Computed values

Na3BiZnS4 (space group R3m) / r2SCAN meta-GGA / magnetization M: 0.00 Bohr magnetons per atom
Cs₂Tl₃I₇ (space group P4/mmm) / r2SCAN+rVV10 / magnetization M: 0.00 Bohr magnetons per atom